Simulation summary

* Mg4HgSTe4 in R3m: DFT (PBEsol) lowest optical phonon at the zone centre (negative if imaginary) 18.54 cm⁻¹
* Zr<sub>2</sub>Te (zirconium telluride) in P-3m1: hybrid DFT (HSE06) lowest optical phonon at the zone centre (negative if imaginary) 137.5 cm⁻¹